Computed values

With DFT (LDA), we obtain for a substitutional Hg impurity at the In site (HgIn) in LiInPb2O6 in R3 (1/4 substitution) a calculated ε(lowest unoccupied) − ε(highest occupied) of 0.000 eV.

Calculations on a substitutional W impurity at the Ti site (WTi) in Ti6Al2O in Fm-3m (1/24 substitution) with TM yield a calculated ε(lowest unoccupied) − ε(highest occupied) of 0.000 eV.

Calculations on a neutral As vacancy (site 1 of 2) in In3PAs2 in P63mc (36-atom cell) with DFT-PBEsol yield a calculated ε(lowest unoccupied) − ε(highest occupied) of 0.000 eV.

Calculations on a substitutional Fe impurity at the Cu site (FeCu) (site 2 of 2) in BaSrCu in P1 (1/12 substitution) with DFT (r2SCAN) (remark: doubtful: the moment doesn't fit the electron count, so bands are partly filled on this k-mesh) yield a calculated ε(lowest unoccupied) − ε(highest occupied) of 0.000 eV.

With HSEsol, we obtain for Se substituting for S (site 1 of 3) in MoSTe in P3m1 (1 in 12) a calculated ε(lowest unoccupied) − ε(highest occupied) of 0.186 eV.

With hybrid DFT (HSE06), we obtain for a substitutional Pb impurity at the Si site (PbSi) in RuPdGeSi in Pmn21 (1/8 substitution) a calculated ε(lowest unoccupied) − ε(highest occupied) of 0.173 eV.

Calculations on a substitutional Zn impurity at the Al site (ZnAl) (site 1 of 2) in YScAlN3 in P3m1 (1/8 substitution) with hybrid DFT (HSE06) yield a calculated ε(lowest unoccupied) − ε(highest occupied) of 0.000 eV.

With HSE12, we obtain for a substitutional Sr impurity at the Ba site (SrBa) in BaCuP2O7 in P-1 (1/4 substitution) a calculated ε(lowest unoccupied) − ε(highest occupied) of 4.982 eV, a net spin magnetisation per cell of 4 μB and a largest atomic spin magnetic moment of 0.826 μB.

Calculations on a substitutional vanadium impurity at the Nb site in Ta5Nb2N7 in P-6m2 (12.5% V-doped) with hybrid DFT (HSE06) yield a calculated ε(lowest unoccupied) − ε(highest occupied) of 0.000 eV.

Calculations on a neutral interstitial Cu atom (Cu_i) in SnGe14Si in R3m (cell size N_atoms = 48) with r2SCAN+rVV10 yield a calculated ε(lowest unoccupied) − ε(highest occupied) of 0.000 eV.

Calculations on a substitutional Se impurity at the P site (SeP) (site 2 of 3) in Ga4NP3 in R3m (1/12 substitution) with DFT-PBEsol yield a calculated ε(lowest unoccupied) − ε(highest occupied) of 0.000 eV.

Calculations on In5Al3As2Sb6 in Pm with DFT-PBEsol yield a calculated ε(lowest unoccupied) − ε(highest occupied) of 0.000 eV.